DFT results

monoclinic AgNi2O4 (space group P2/m) / DFT (r2SCAN) / enthalpy of formation -0.83 eV/atom
Al3O4(OH) (space group C2) / DFT (r2SCAN) / enthalpy of formation -2.92 eV/atom
monoclinic TiNb2C2 (space group C2/c) / DFT (r2SCAN) / enthalpy of formation -0.70 eV/atom
orthorhombic arsenic trisulfide (As2S3) (space group Pmn21) / r2SCAN+rVV10 / enthalpy of formation -0.15 eV/atom; vs measured: As2S3 (α, orpiment, P21/c): formation enthalpy -85.8 kJ/mol (298.15 K)
tetragonal Y2Ru3Si3 (space group P4/nmm) / DFT (r2SCAN) / enthalpy of formation -0.94 eV/atom
tetragonal FeRuGe3 (space group P-4c2) / DFT (r2SCAN) / enthalpy of formation -0.06 eV/atom
cubic Li5Rh3In8 (space group Pm-3m) / DFT (r2SCAN) / enthalpy of formation -0.44 eV/atom
tetragonal Ca2Y3O2N2H (space group I4/mmm) / r2SCAN+rVV10 / enthalpy of formation -2.12 eV/atom